Simulation summary

| Compound | Space group | Theory | Bulk modulus in HSE06 [GPa] | Shear modulus in HSE06 [GPa] | Young's modulus in HSE06 [GPa] |
|---|---|---|---|---|---|
| Ga2 O5 Si1 | Pnnm | HSE06 hybrid DFT | 140.5 | 72 | 185 |